Computed values

Crystal; Space group; Theory; Formation energy from the elements [eV per atom]
NbW3; Ama2; PET-MAD-S 1.6 (machine-learned potential); 0.1